When Va_Ga–O_N in wurtzite GaN (P6_3mc) (charge -1, spin 1/2, about C1 symmetry, nucleus: N with 4 Ga at 1.94 to 1.96 Å, 2.97 Å from the atom with the most spin) is calculated with DFT-HSE06, the isotropic ¹⁴N hyperfine coupling a is 4.48 MHz, the axial ¹⁴N hyperfine coupling b (A∥ = a + 2b) is 1.98 MHz, the quadrupole coupling eQVzz/h of ¹⁴N is -0.06 MHz, the net spin on the atom (in its Voronoi cell) is 0.034 electrons, the net s spin on the atom (in its PAW sphere) is 0.002 electrons and the net p spin on the atom (in its PAW sphere) is 0.025 electrons. We ran DFT-r2SCAN on the Cu_Al defect in zinc-blende AlAs (F-43m) and found that its Bader charge of the Cu atom (defect charge -2) is 0.22 e. When the reaction [C2H3O2]* + Hf(NMe2)4 → NMe2* + [C2H3O2]Hf(NMe2)3 (Hf(NMe2)4 = tetrakis(dimethylamido)hafnium) at a full inhibitor layer of acetic acid (bound by AcOH + OH* → C2H3O2* + H2O; 3.4 per nm²) on amorphous SiO2 with 4.1 OH per nm² (1.45 nm² cell) is calculated with HSE06-D3(BJ)//r²SCAN+rVV10 (remark: not checked against measurements; one patch of a glass that a learned potential made; the slab has a lower form), the reaction energy (from the separated reactants to the adsorbed products) is -1.75 eV and the reaction energy (from the separated reactants to the separated products) is -0.72 eV. We ran ωB97M-V//r²SCAN+rVV10 on SiH4 on hydroxylated monoclinic HfO2(001) with 7.6 bridging OH per nm² (non-dissociative adsorption, θ = 0.95 nm⁻²) (remark: not checked against measurements) and found that its adsorption energy (negative if bound) is -0.37 eV. We ran DFT-r2SCAN on cation-codoped polar orthorhombic Hf0.5Zr0.5O2 containing Al (12.5% of cation sites) and Nb (12.5% of cation sites) (fully relaxed Hf12Zr12Al4Nb4O64 supercell, one special quasi-random structure) (remark: not checked against measurements) and found that its mean optical permittivity is 4.82. When anatase-phase TiO2(101) slab, bare at the start, after O → 2 Br replacement at 1.7 O sites per nm² (1.16 nm² surface cell) is calculated with RPBE//r²SCAN+rVV10, the shift of the vacuum level from the unmodified surface (against the potential deep in the slab) is 0.71 eV. When an O atom (bonded to 2 In, 1 Ga and 1 Zn; 2.53 Å from the defect) at an O vacancy holding one H (charge -1; as H on metal; the missing O was bonded to 2 In and 2 Ga; nearest metals In at 2.0 Å, In at 2.3 Å, Ga at 2.3 Å, Ga at 2.3 Å and In at 2.9 Å) in amorphous mixed oxide of indium, gallium and zinc in the atomic proportions 3:2:1 is calculated with DFT-r2SCAN (remark: not checked against measurements; a learned potential made the glass; it may ionize in a larger cell; metals trap two of the electrons, and in HSE06 such forms are almost never as stable as charge +1; without the cell's charged background, about 0.2 eV higher per unit of positive charge; with the core hole its sign may differ), the initial-state O 1s binding-energy shift (relative to its element's mean in the defect-free film) is 0.43 eV and the initial-state O 1s binding-energy shift (relative to the same atom without the defect) is 0.17 eV. We ran DFT-r2SCAN on Re at the coincidence boundary between Mo (110) and Ru (0001) (substituting on the most compressed Mo site, one solute atom per 1.05 nm², matched at 15:16 surface cells, rotated by 24.7°, Ru strained by 3% and 0.9%) (remark: not checked against measurements; an idealized interface, with no sites tried inside the Ru) and found that its segregation energy from a substitutional site in bulk Mo (negative if bound) is -0.11 eV. When Ti substituting for Al at the (211) twin boundary in θ-CuAl2 (1.36 solutes per nm² of boundary) is calculated with RPBE (remark: not checked against measurements; may include another fault beside the boundary), the segregation energy from the same sort of site in bulk CuAl2 (negative if bound) (most stable site) is -0.54 eV. We ran binary-encounter-Bethe (BEB) theory on Hartree-Fock orbitals with an ωB97M-V threshold on gaseous ZnCl(OPh) (name: chloro(phenoxo)zinc) (remark: not checked against measurements) and found that its total electron-impact ionization cross section at 10 eV is 0.459 Å², its total electron-impact ionization cross section at 12 eV is 1.19 Å², its total electron-impact ionization cross section at 15 eV is 2.93 Å², its total electron-impact ionization cross section at 20 eV is 6.69 Å², its total electron-impact ionization cross section at 30 eV is 12.3 Å² and its total electron-impact ionization cross section at 50 eV is 17.4 Å². When MoOCl4 adsorbed on a full inhibitor layer of trimethoxy(propyl)silane (bound by Si(nPr)(OMe)3 → SiC5H13O2* + CH2O* + ½ H2; 2.0 per nm²), less one molecule per cell, on bare Mo(110) slab (1.54 nm² supercell) is calculated with r²SCAN+rVV10, the shortest distance from the molecule's O to the surface's Mo is 2.00 Å, the shortest distance from the molecule's Mo to the surface's Mo is 2.56 Å, the height of the precursor's Mo above the undisturbed layer's top heavy atom is -3.2 Å and the net Bader charge of the adsorbed molecule is -2.41 e. We ran DFT-PBEsol on Li2PdIn (F-43m) (DFT-r2SCAN optimised crystal structure) and found that its mean Fermi velocity is 9.37 ×10⁵ m/s. We ran r²SCAN+rVV10 on Au_3 adsorbed on O-for-N substituted TiN(111) (the next N layer fully replaced by O) (lowest-energy isomer identified, without surface reaction) (remark: this method missed its lab check; rests on an intact structure that is metastable against reacting with the surface; an idealized termination) and found that its binding energy per atom against isolated adatoms (positive if bound) is 1.48 eV, its energy to detach one atom as an isolated adatom is 2.15 eV, its energy per atom relative to the bulk metal is 1.74 eV and its binding energy per atom against free atoms (positive if bound) is 2.08 eV. When an In atom (neighbours O at 2.06, 2.25, 2.26, 2.27 and 2.29 Å; H at 1.83 Å; nearest metal Zn at 3.12 Å; 1.83 Å from the defect) at interstitial H (charge -1; as H on metal; nearest metals In at 1.8 Å, In at 2.0 Å, In at 2.9 Å, In at 3.0 Å and Ga at 3.0 Å) in amorphous In-Ga-Zn oxide (In:Ga:Zn = 4:1:1) is calculated with DFT-r2SCAN (remark: such values missed their lab check, which had only other elements; a learned potential made the glass; usually not the lowest form at this charge), the quadrupole coupling C_Q of ¹¹⁵In is -333 MHz and the field-gradient asymmetry η is 0.26. When pseudomorphic V on Rh(111) is calculated with DFT-PBEsol (remark: the same calculation in r2SCAN+rVV10 missed its lab check on wetting; the program warned about an electronic state), the binding energy per atom of the first monolayer against free atoms (positive if bound) is 6.02 eV. We ran r²SCAN+rVV10//rev-vdW-DF2 on SiF3CH3* → CH3* + SiF3* on Si-terminated RhSi(011) (MnP type, lattice parameters b < a < c) (remark: the same calculation in rev-vdW-DF2 missed its lab check) and found that its activation barrier from the adsorbed reactant is 1.51 eV and its energy of the transition state relative to the gas-phase reactant is 1.12 eV. When Va_Rh-mediated Zn_Rh diffusion in face-centered cubic Rh (path: the lowest for long-range travel) is calculated with DFT-r2SCAN (remark: a rival form or path lies close; the same calculation in PBEsol missed its lab check), the lowest principal value of the saddle's elastic dipole less the ground state's orientation average (positive if it expands the crystal) is -0.5 eV, the middle principal value of the saddle's elastic dipole less the ground state's orientation average (positive if it expands the crystal) is 0.6 eV and the highest principal value of the saddle's elastic dipole less the ground state's orientation average (positive if it expands the crystal) is 10.9 eV. We ran r²SCAN molecular dynamics on the recoil ejection of Al from the surface of bare (111) face of Al (topmost Al, 9-fold coordinated to Al atoms of the surface, recoiling along the outward normal with an initial 4.55 eV, lateral cell area 0.83 nm², 0 K, single MD trajectory) and found that its kinetic energy of the Al along the normal (at 9.26 fs) is 4.30 eV, its kinetic energy of the Al along the normal (at 19.23 fs) is 3.83 eV, its kinetic energy of the Al along the normal (at 28.04 fs) is 3.39 eV, its kinetic energy of the Al along the normal (at 39.44 fs) is 2.80 eV, its kinetic energy of the Al along the normal (at 52.13 fs) is 2.17 eV and its kinetic energy of the Al along the normal (at 64.18 fs) is 1.64 eV. We ran PBEsol on r²SCAN geometries on Cl_Cu at the ISF on the (111) plane in Cu (Fm-3m) (remark: not checked against measurements) and found that its segregation energy (on the site nearest the fault plane, negative if bound) is -0.132 eV. We ran r²SCAN ΔSCF on r²SCAN+rVV10 geometries on a B atom (bonded to 3 H, and to 3 Ir of the surface) of intact adsorbed BH3 on Ir(111) (clean surface) (adsorbed at a surface density of 0.98 × 10¹⁴ per cm²) (remark: its lab check passed, but had no case like this; at best metastable, as a reacted form is lower) and found that its core-level B 1s binding energy (from the Fermi level, calibrated to one measured line) is 189.09 eV. We ran DFT-HSE06 on the Pt_Si defect in zinc-blende SiGe (ordered alloy, lowest-energy configuration for each charge state) (remark: a charge isn't stable at this strain; not checked against measurements) and found that its change in formation energy at -2% biaxial strain in the (001) plane in the most favourable orientation (charge +1, Fermi level at the valence band top) is -64 meV. We ran r²SCAN+rVV10 on wurtzite-structure AlN alloyed with Sc at 25% cation-site occupancy, Sc atoms filling entire columns along c (Al36Sc12N48 cell at its equilibrium lattice parameters) and found that its effective coordination number of Al is 4.0, its mean bond length of Al is 1.900 Å, its effective coordination number of Sc is 4.0, its mean bond length of Sc is 2.074 Å, its effective coordination number of N is 3.8 and its mean bond length of N is 1.929 Å. We ran ωB97X-D3(BJ) on gaseous WPhF5 (name: pentafluoro(phenyl)tungsten) and found that its Hirshfeld charge on the W atom is 0.92 e, its Hirshfeld charge on the phenyl ligand is -0.03 e, its least positive Hirshfeld charge on one F atom is -0.20 e and its most positive Hirshfeld charge on one F atom is -0.17 e. We ran rev-vdW-DF2 on AlH2Cl(a) → AlHCl(a) + H(a) on the Ru(0001) facet (remark: this method missed its lab check) and found that its activation barrier from the adsorbed reactant is 0.06 eV and its energy of the transition state relative to the gas-phase reactant is -3.53 eV.